Simulation summary

[r2SCAN ΔSCF on r2SCAN+rVV10 geometries] amorphous SiO2 with 4.1 OH per nm², O atom (in C4H11O2Si; bonded to H and Si; accepting an H bond from O, donating an H bond to O) of the adsorbed product of the step O-Si(nPr)(OMe)2* + H2O → O-Si(nPr)(OH)(OMe)* + MeOH (earlier: Si(nPr)(OMe)3 binds at O-H and loses OMe as MeOH), coverage 0.69 per nm² (remark: its lab check passed, but had no case like this; one small patch, and a learned potential made the glass; the surface is metastable, as it has a lower form; the product may have lower forms): core-level O 1s binding energy (from the vacuum level of the adsorbate-free surface, calibrated to one measured line) = 538.09 eV, core-level O 1s binding-energy shift (relative to the substrate's own line) = -0.12 eV, initial-state part of the O 1s shift (relative to the substrate's own line) = -0.37 eV, final-state (screening) part of the O 1s shift (relative to the substrate's own line) = 0.25 eV